crystal & symmetry & system & theory & remark & quantum efficiency η at λ = 193 nm [%] \\
\hline
Y3IrO6 & R-3 & - & a photodiode's simulation (drift-diffusion, with HSE06's gap and AMSET on r2SCAN's bands) & - & 100 \\
hafnium tungstate (HfW2O8) & C2/m & wavelength: 193, thickness: 1200, diameter: 40, bias: 3, gap: HSE06, bands: semilocal & a photodiode's simulation (drift-diffusion, with HSE06's gap and AMSET on r2SCAN's bands) & relaxed again to a c axis 8% shorter than its try's & 100 \\